## amorphous oxide of In and Ga in the atomic ratio 1:1, O atom (neighbours In at 2.22 Å (which has 5 O), In at 2.24 Å (5 O), Ga at 2.24 Å (5 O), In at 2.30 Å (5 O); 2.42 Å from the defect) at an O vacancy (charge +2; the missing O was bonded to 2 In and 1 Ga; nearest metals In at 1.9 Å, In at 2.3 Å, Ga at 2.6 Å, Ga at 3.1 Å and In at 3.2 Å)
r2SCAN ΔSCF results
remark: not checked against measurements; a learned potential made the glass; without the cell's charged background, about 0.2 eV higher per unit of positive charge
core-level O 1s binding-energy shift (relative to its element's mean in the defect-free film): -0.01 eV